r²SCAN run on La-Ru-Ga compound La2Ru2Ga [C2/c, #15] finished: free-carrier plasma frequency = 2.33 eV, root mean square (RMS) electron velocity on the Fermi surface = 3.41 ×10⁵ m/s, resistivity–mean free path product (ρλ) = 32.7 ×10⁻¹⁶ Ω m², lowest plasma frequency ω_p = 1.71 eV, Drude plasma energy (maximum over directions) = 2.67 eV, best-axis ρλ = 25.9 ×10⁻¹⁶ Ω m²
r2SCAN+U run on Ba3Bi2MnO9 (barium bismuth manganese oxide) [P-3m1, #164] finished: largest sphere-integrated spin magnetic moment = 3.26 Bohr magnetons
r²SCAN run on Ni-Pd-Cu compound NiPdCu2 [P4/mmm, #123] finished: optical absorption per unit volume of a small spherical particle in water between 400 and 700 nm = 18 μm²/μm³, optical absorption per unit volume of a small spherical particle in water between 700 and 1350 nm = 4.0 μm²/μm³
r²SCAN run on V-Ru-Rh compound V3RuRh4 [Amm2, #38] finished: modulus of rigidity = 113 GPa, modulus of elasticity = 294 GPa, transverse contraction ratio = 0.31, volumetric mass density = 10.2 g/cm³, bulk modulus under hydrostatic loading = 255 GPa, universal anisotropic index = 0.37
r2SCAN+rVV10 run on SnAtBr [Pnma, #62] finished: atomic volume = 35.5 Å3/atom
r2SCAN+rVV10 run on LaBrCl2 [P2_1/m, #11] finished: occupation n_5d per La atom = 1.6, occupation n_4f per La atom = 0.2, VBM-referenced center of mass of the occupied La 4f partial DOS = -1.39 eV, occupation n_4p per Br atom = 5.4, VBM-referenced center of mass of the occupied Br 4p partial DOS = -1.13 eV, occupation n_3p per Cl atom = 5.4
r²SCAN run on La-Rh-Zn compound La3Rh2Zn4 [C2/m, #12] finished: optical absorption per unit volume of a small spherical particle in water between 400 and 700 nm = 18 μm²/μm³, optical absorption per unit volume of a small spherical particle in water between 700 and 1350 nm = 5.5 μm²/μm³
r²SCAN run on Ni-Pd-Cu compound NiPd12Cu6 [R-3, #148] finished: calculated band gap = 0.00 eV